First-principles data

Within PET-OMat-S (machine-learned potential), Al2C [P-3m1] is found to have a lowest optical phonon frequency at Γ (imaginary shown as negative) of 77.46 cm^-1.